Within LAK, ZnTi (space group P4/nmm) (remark: doubtful: it includes the strain energy of another functional's geometry) is found to have a formation energy per atom of -0.14 eV/atom. Nb3Mo2 (space group I4/mmm, tetragonal) was studied in PET-OMAD-S (machine-learned potential), where its formation energy per atom equals -0.11 eV/atom. ScAu2Zn (space group P4/mmm, tetragonal) was studied in HSE (remark: doubtful: it includes the strain energy of another functional's geometry), where its formation energy per atom equals -0.58 eV/atom. WTi3Si4 (space group Pmm2) was studied in DFT-LDA (remark: doubtful: it includes the strain energy of another functional's geometry), where its formation energy per atom equals -0.46 eV/atom. Within GGA-PBEsol, Sc3InAl2N6 (space group P-3m1, trigonal) is found to have a formation energy per atom of -1.39 eV/atom. Within HSE, Nb6Pt3CuNi2 (space group C2/m, monoclinic) is found to have a formation energy per atom of -0.41 eV/atom. AlCrO2Cl2 (space group Pmm2, orthorhombic) was studied in rVV10, where its formation energy per atom equals -2.15 eV/atom. Within HSE, MgHfZn (space group P4/nmm, tetragonal) is found to have a formation energy per atom of -0.10 eV/atom. Cu5ZnSe (space group P4/mmm, tetragonal) was studied in SevenNet-l3i5 (machine-learned potential), where its formation energy per atom equals -0.04 eV/atom. Within OFR2, ZrRuCu2 (space group P4/mmm) (remark: doubtful: it includes the strain energy of another functional's geometry) is found to have a formation energy per atom of -0.22 eV/atom. Ti2MoAl5 (space group Pmm2, orthorhombic) was studied in MS-B86bl, where its formation energy per atom equals -0.33 eV/atom. Ba2Au2Ag2SnGe3 (space group C2, monoclinic) was studied in GGA-PBEsol, where its formation energy per atom equals -0.49 eV/atom. Within SevenNet-0 (machine-learned potential), Ga4AlNSb4 (space group R3m, rhombohedral) is found to have a formation energy per atom of 0.03 eV/atom. BeHg2TeSe2 (space group Cmc21) was studied in r²SCAN, where its formation energy per atom equals -0.38 eV/atom. CaSr3S4 (space group P4/mmm, tetragonal) was studied in GGA-PBEsol, where its formation energy per atom equals -2.18 eV/atom. Sn3SSe5 (space group R3, rhombohedral) was studied in DFT-LDA (remark: doubtful: it includes the strain energy of another functional's geometry), where its formation energy per atom equals -0.36 eV/atom.